Computed values

NaY(CO₃)₂ in R3̄, rhombohedral | HSE06 | formation energy: -2.21 eV per atom